First-principles data

OFR2 run on Rh4ZrHfMg2 [#123] finished: density of states within about 0.4 eV of the Fermi energy = 0.312 states/eV per atom
GGA-PBEsol run on La5ScAs2S [Cm] finished: polycrystalline longitudinal sound velocity = 3.551 km s⁻¹, S-wave velocity of the polycrystalline material = 1.894 km s⁻¹, θ_D from elastic constants = 208.8 K
r²SCAN run on Al4NiRhIr2 [#99], Ir_Ni^× defect, 32 atoms/cell finished: density of states within about 0.4 eV of the Fermi energy = 0.289 states/eV per atom
r²SCAN run on Sn3Cu2AuPd6 [#47], Ga_Cu defect, 25% Ga substitution finished: density of states within about 0.4 eV of the Fermi energy = 0.402 states/eV per atom
OFR2 run on CaBaTe4 [#125] finished: calculated bandgap = 0.41 eV
HISS run on Au8AgZn6, (0001) film, about 11 Å thick (on the ordered crystal's own axes), with Pd for the outermost Au finished: calculated bandgap = 0.00 eV
r²SCAN run on Pt2CuAl [P4/mmm], Cd substituting for Al, 1 in 8 finished: density of states within about 0.4 eV of the Fermi energy = 0.225 states/eV per atom
HSE run on Zn8SSe7 [P3m1], P substituting for Se (site 3 of 7), 1 in 21 finished: calculated largest gap near E_F = 2.102 eV, calculated E_LUMO − E_HOMO = 0.000 eV
GGA-PBEsol run on Mg2SrBaSi2 [#99] finished: density of states within about 0.4 eV of the Fermi energy = 0.170 states/eV per atom
HSE run on Pd2K2RbCsTe4 [#5] finished: unit cell dimension a = 9.118 Å, cell length b = 10.74 Å, length of lattice vector c = 8.099 Å, ρ = 4.772 g cm⁻³, mean nearest-neighbour distance = 3.058 Å, average distance between Pd and its 4 nearest neighbours = 2.659 Å
r²SCAN run on Ti3Sr4O10 [#139], In_Sr defect (9-fold site), 12.5% In substitution (remark: doubtful: the result may have an error that comes from the set-up or the analysis) finished: avg. dopant–NN distance (9 neighbors) = 2.585 Å
HSE03 run on WCoNi2 [I4/mmm] finished: calculated bandgap = 0.00 eV
r²SCAN run on Ga3InN2As2 [#6], V_Ga^× defect (site 1 of 3), vs. pure elements, 32 atoms/cell finished: E_f = 2.05 eV
GGA-PBEsol run on CoTiSr2Ba2O8 [#38] (remark: doubtful: the average over energy may be far from the value at the Fermi level itself, and can even change the other way) finished: density of states within about 0.4 eV of the Fermi energy = 0.326 states/eV per atom
HISS run on BiZrHf [#107], Zr_Bi^× defect, 27 atoms/cell finished: density of states within about 0.4 eV of the Fermi energy = 0.578 states/eV per atom
HSE run on PtYAs [#194], Ca_Y defect (site 2 of 2), 25% Ca substitution finished: density of states within about 0.4 eV of the Fermi energy = 0.184 states/eV per atom
r²SCAN run on Bi2IrLiO6 [#146], Sn_Bi defect (site 1 of 2), substituted fraction x = 1/8 finished: density of states within about 0.4 eV of the Fermi energy = 0.400 states/eV per atom
GGA-PBEsol run on MgBeSe2 [I-42d], Sb substituting for Se, 1 in 16 finished: total spin magnetic moment of the cell = 0.999 μB, largest atomic spin magnetic moment = 0.256 μB
GGA-PBEsol run on Li2BaMnV2O8 [P-3], neutral O vacancy (5-fold site), 42-atom cell finished: total spin magnetic moment of the cell = 15 μB, largest atomic spin magnetic moment = 4.021 μB
HSE run on La2W3O12 (lanthanum(III) tungstate) [#15], Fe_W defect (4-fold site), substituted fraction x = 1/6 finished: calculated largest gap near E_F = 3.352 eV, calculated E_LUMO − E_HOMO = 3.352 eV, total spin magnetic moment of the cell = 2 μB, largest atomic spin magnetic moment = 1.450 μB
vdW-DF3-opt1 run on (010) Sn5MgTe6 surface [#12], 19.8 Å thick film (remark: doubtful: it includes the strain energy of another functional's geometry) finished: surface energy per unit area = 0.46 J m⁻²
PET-OMat-S (machine-learned potential) run on Al5PtRh4 [#123] finished: arithmetic mean of the Voigt and Reuss shear moduli = 60.46 GPa, Young's modulus E in the Hill approximation = 163.8 GPa, stiffness matrix element C11 = 270.5 GPa, stiffness matrix element C12 = 118.2 GPa, stiffness matrix element C13 = 176.8 GPa, stiffness matrix element C33 = 202.2 GPa
DFT-LDA run on Bi2Si3O9 [#176], Ir_Si defect, substituted fraction x = 1/6 finished: total spin magnetic moment of the cell = 1 μB, largest atomic spin magnetic moment = 0.545 μB
LDA (VWN) run on Sr2Ba2S3O [#139] (remark: doubtful) finished: hole eff. mass (directional harmonic avg.) = 0.806 m_e
GGA-PBEsol run on scheelite-type zirconium orthogermanate, P_Ge defect, substituted fraction x = 1/10 finished: total spin magnetic moment of the cell = 1 μB, largest atomic spin magnetic moment = 0.192 μB
AM05 run on (100) ZrNiP2 surface [#129], 3.6 Å thick film finished: density of states within about 0.2 eV of the Fermi energy = 0.473 states/eV per atom
HSE run on Hf6Si2P [P-62m], (10-10) surface, 18.6 Å film finished: density of states within about 0.2 eV of the Fermi energy = 0.366 states/eV per atom
rMS-RPBEl run on Ag3AsO4 (trisilver arsenate) [#161], H_O defect (1-fold site), substituted fraction x = 1/16 (remark: doubtful: it includes the strain energy of another functional's geometry) finished: substitutional energy = 2.20 eV
r2SCAN+SOC run on CuNiRhTa [#119], Ru_Rh defect, 20% Ru substitution finished: density of states within about 0.4 eV of the Fermi energy = 0.468 states/eV per atom
GGA-PBEsol run on RuRhCrFeP4 [Pm] finished: ρ = 7.350 g cm⁻³, mean nearest-neighbour distance = 2.275 Å, unit cell dimension a = 5.361 Å, cell length b = 3.065 Å, length of lattice vector c = 5.991 Å, ∠(a, c) of the conventional cell = 90.35 degrees
v2-sregTM run on Ta2Mo5 [R-3m], (0001) surface, 6.4 Å film (remark: doubtful) finished: density of states within about 0.2 eV of the Fermi energy = 0.890 states/eV per atom
GGA-PBEsol run on Hf2Pt3 [I4/mmm], (001) surface, 21.8 Å film finished: density of states within about 0.2 eV of the Fermi energy = 0.672 states/eV per atom